Simulation summary

r2SCAN predicts that Mg2BiN [R-3m] has a N(EF) of 0.097 per eV per atom.

r2SCAN gives YNi4Rh [Cmmm] a N(EF) of 0.84 per eV per atom.

r2SCAN predicts that CaAu2Al2 [P4/nmm] has a N(EF) of 0.39 per eV per atom.

r2SCAN+rVV10 gives Sr3Mg2Bi4 [C2/m] a N(EF) of 0.17 per eV per atom.

r2SCAN gives InGa6Al [Amm2] a N(EF) of 0.43 per eV per atom.

r2SCAN predicts that Ca5Zn6 [Cmmm] has a N(EF) of 0.78 per eV per atom.

r2SCAN+rVV10 predicts that BaSrPtGa [R3m] has a N(EF) of 1.05 per eV per atom.

r2SCAN predicts that Tb3Ni6Al2 [Im-3m] has a N(EF) of 0.59 per eV per atom.

r2SCAN gives Sc2AgSn3 [C2/c] a N(EF) of 0.53 per eV per atom.

r2SCAN predicts that FeNi3Pt12 [P4/mmm] has a N(EF) of 1.25 per eV per atom.

r2SCAN gives ScRhSb [F-43m] a N(EF) of 0.86 per eV per atom.

r2SCAN+rVV10 predicts that La3SeS2 [Immm] has a N(EF) of 0.59 per eV per atom.

r2SCAN gives Ba6PdAu2 [P21/c] a N(EF) of 0.83 per eV per atom.

r2SCAN gives KLi4Pd3F12 [Im-3] a N(EF) of 0.59 per eV per atom.

r2SCAN gives TaRh2 [C2/m] a N(EF) of 0.64 per eV per atom.

r2SCAN+rVV10 predicts that Ca5Bi3 [P63/mcm] has a N(EF) of 0.10 per eV per atom.